First-principles data

PtAu3Bi2Sn2 (P3m1) / PBE (remark: doubtful: the cell and its end members may not have kept one structure) / ΔE_mix vs. P-6m2 Pt2BiSn and P-6m2 Au2BiSn: -1.533 meV/atom